DFT results

| Crystal | Method | Energy relative to the starting structure [eV] |
|---|---|---|
| Si: the Si(001) surface with 6 O added, structure 95e57f | PBEsol | -6.65 |